Q: What does hybrid DFT (HSE06) give for Ca2GeSiSr2 (Imma) (remark: doubtful: it includes the strain energy of another functional's geometry)?
A: The ΔE_mix vs. P4/nmm SrCaGe and P4/nmm SrCaSi is 0.030 meV per atom.